First-principles data

Within PBEsol, the (001) face of MnAu2 [I4/mmm, #139] (8.7 Å film) is found to have a surface energy of 1.60 J/m2.
Cs3Rb3Cl3IBr2 [Cmm2, #35] was studied in PBEsol, where its formation energy equals -1.88 eV/atom.
Within PBE, neutral H(i) in SiGe7 [P-43m, #215] (64-atom cell, Ge-rich) (remark: doubtful) is found to have a formation energy of 1.09 eV.
Within PBE+D3(BJ), Pb(Ga) in In3GaSe2S2 [P3m1, #156] (under -3% of biaxial strain in the (0001) plane, 1 in 4) (remark: doubtful) is found to have a substitution energy of 1.52 eV.
SnGeBiSb3Te8 [Cm, #8] was studied in PBE+D3(BJ), where its volume equals 31.4 Å³/atom.
Experiment gives bulk ZrAl3 (tetragonal, I4/mmm) a band gap of 0 eV (a metal, no gap). Within r2SCAN, the (100) surface of D022 ZrAl3 [I4/mmm] (4.0 Å film) is found to have a computed band gap of 0.00 eV.
Within PBE, Bi2TaSbO8 [Cm] is found to have a formation energy of -1.69 eV/atom.
Within RPBE, C(N) in TaMoN2 [P-3m1, #164] (25% C) is found to have a density of states within about 0.4 eV of the Fermi level of 0.327 states/eV per atom.
Within r2SCAN0, Zn4Hg5S3Te6 [P1, #1] (remark: doubtful: it includes the strain energy of another functional's geometry) is found to have an energy of mixing from Hg3STe2 and Zn3STe2 in the P3m1 structure of 12.51 meV/atom.
Within PBE, Ga2AlSb3 [Imm2, #44] is found to have a computed smallest direct gap of 0.554 eV.
Sr3CdIn2Al6Sb3 [P31m] was studied in PBE+rVV10L, where its density of states within about 0.4 eV of the Fermi level equals 0.317 states/eV per atom.
Within PBEsol, Sn(As) (site 5 of 6) in InGa2As3 [P3m1, #156] (1 in 18) (remark: doubtful: the moment doesn't fit the electron count, so bands are partly filled on this k-mesh) is found to have a net spin moment of the cell of 0.681 μB and a largest spin moment on one atom of 0.160 μB.
Within PBEsol, neutral Ga(In) in InGaAl2N4 [I-4, #82] (32-atom cell, from the pure elements) (remark: doubtful: it includes the strain energy of another functional's geometry) is found to have a formation energy of -0.93 eV.
Within PBE, In3P2As [I-4m2, #119] is found to have a volume of 27.5 Å³/atom.
Nb(W) (next to 2 Mo and 6 W) in W3Mo2 [Fmmm, #69] (16.7% Nb) was studied in LDA, where its density of states within about 0.4 eV of the Fermi level equals 0.531 states/eV per atom.
The (100) face of trirutile MgBi2O6 (7.3 Å film) was studied in LDA, where its electron affinity equals 7.33 eV.
Measurements on MgCNi3 (Pm-3m) find a = 3.811 Å (cubic antiperovskite). MgCNi3 [Pm-3m] was studied in PBEsol, where its lattice constant a equals 3.773 Å.
Experimentally, SnO (P4/nmm) has an electron affinity of 3.8 eV (printed film about 4 nm thick, UPS). A freestanding sheet of tetragonal tin monoxide (3 layers) was studied in LDA, where its electron affinity equals 4.05 eV.
Measurements on AlAs (F-43m) find an ionisation energy of 6 eV. Within LDA, the (110) surface of zinc-blende AlAs [F-43m] (8.1 Å film) is found to have an ionization energy of 5.56 eV.
A freestanding sheet of Bi2Sb2TeSe5 was studied in PBE, where its energy of mixing from BiSbTe3 and BiSbSe3 as such sheets equals 19.10 meV/atom.
In the lab, Au (fcc, Fm-3m) shows a work function of 5.2 eV (single crystal, (110) face). The (110) face of bcc gold (11.7 Å film) was studied in PW91, where its work function equals 5.11 eV.
Within PBE, Al6Ga2P7Sb [Cm, #8] is found to have a volume of 21.9 Å³/atom.
In2NAs [Pmn21, #31] (under +2.4% of biaxial strain in the (001) plane (on the ordered crystal's own axes)) was studied in PBE, where its lattice constant a equals 3.961 Å, its lattice constant b equals 7.225 Å and its lattice constant c equals 6.243 Å.
Experiment gives AlN (P63mc) an ionisation energy of 9.5 eV (air-exposed epitaxial film, unchanged after sputter and anneal, synchrotron ARUPS). The (110) face of 3C-aluminum nitride (7.8 Å film) was studied in PBE, where its ionization energy equals 5.46 eV.
A freestanding sheet of HfZrS3Te [Cm, #8] (1 layer) was studied in PBE+D3(BJ), where its cleavage energy equals 0.39 J/m2.
Sr2TiSnO6 [P4/mmm] was studied in SevenNet-0+D3(BJ) (machine-learned potential), where its volume equals 12.8 Å³/atom.
Zn substituting for Li in ScLiSn [F-43m] (1 in 8) was studied in PBE, where its substitution energy equals -0.18 eV.
Fe substituting for Mn in MnS [R-3m] (1 in 14) was studied in PBEsol (remark: doubtful: the moment doesn't fit the electron count, so bands are partly filled on this k-mesh), where its net spin moment of the cell equals 3.439 μB and its largest spin moment on one atom equals 3.916 μB.
WMoC2 [P-6m2, #187] was studied in PET-MAD-S 1.6 (machine-learned potential), where its volume equals 10.5 Å³/atom.
Ag3In4 [Amm2, #38] was studied in PBEsol, where its density of states within about 0.4 eV of the Fermi level equals 0.340 states/eV per atom, its shear modulus (Hill average) equals 12.55 GPa, its Young's modulus (Hill average) equals 35.38 GPa and its Poisson's ratio (Hill average) equals 0.410.
The (010) face of NbVO5 [Cm, #8] (3.7 Å film) was studied in PBE, where its electron affinity equals 4.67 eV.
Within PBEsol+D3(BJ), Zn substituting for Ga in GaAl3In2N6 [P3m1] (1 in 4) (remark: doubtful) is found to have a net spin moment of the cell of 0.008 μB and a largest spin moment on one atom of 0.001 μB.